First-principles data

Crystal, Symmetry, Functional, Optical dielectric constant, Refractive index (RI), Optical anisotropy Δn, Reflectivity below the band gap, αel [Å³ per formula unit]
AgBO₂ (silver metaborate), C2/m, HSE06, 3.25, 1.80, 0.077, 0.082, 5.02